* monoclinic silver gold germanide AgAu$_{3}$Ge [C2/c, No. 15]: PBEsol volume 17.1 Å³/atom
* tetragonal LiNbPt$_{2}$ intermetallic [P4/mmm, No. 123]: PBEsol E$_{f}$ -0.63 eV/atom
* trigonal Be$_{3}$Zn$_{3}$S$_{4}$Te$_{2}$ [P3m1, No. 156], (0001)-plane biaxial strain: +0.75%: HSE06 theoretical smallest valence-to-conduction band gap at the same k-point 2.354 eV, strain-induced change in total energy 1.046 meV per atom, average of the two in-plane principal stresses (tension taken as positive) 1.164 GPa
* cubic Mg$_{6}$GeO$_{8}$ [Fm$\bar{3}$m, No. 225], (001)-plane biaxial strain: +1.6%: BLYP electron effective mass m* 0.37 m_e
* hexagonal Ni$_{8}$CuAu$_{3}$ intermetallic [P$\bar{6}$m2, No. 187]: PBEsol E$_{f}$ 0.22 eV/atom
* orthorhombic calcium lanthanum cobalt silicide CaLaCo$_{2}$Si$_{4}$ [Amm2, No. 38]: r2SCAN mass density 4.908 g cm⁻³, average nearest-neighbor distance 2.475 Å, a-axis length 4.011 Å, lattice constant b 4.207 Å, unit cell dimension c 16.41 Å, avg. NN distance at the Co site (5 neighbors) 2.328 Å
* orthorhombic Sr$_{3}$LaRuZnO$_{8}$ [Amm2, No. 38], (100)-plane biaxial strain: -1.6%: MACE-MPA-0+D3(BJ) (machine-learned potential) volume 13.7 Å³/atom
* orthorhombic silver aluminum sulfide AgAlS$_{2}$ [Pna2$_{1}$, No. 33], [001] axis strained uniaxially by +1.5%: r2SCAN strain-induced change in total energy 1.266 meV per atom, uniaxial stress (tension positive) 1.285 GPa